Computed values

formula & case & theory & remark & shortest bond length Hf-O [Å] & longest bond length Hf-O [Å] \\
\hline
clean monoclinic HfO$_2$(001) surface & surface Hf atom (bonded to 6 O; 0.9 Å below the adsorbate-free surface's top heavy atom) beside reacted Cl2 (split into Cl (on Hf) and Cl (on O)), at a coverage of 0.95/nm² & r²SCAN+rVV10 & the surface is metastable, as it has a lower form; other products may be lower & 1.97 & 2.35 \\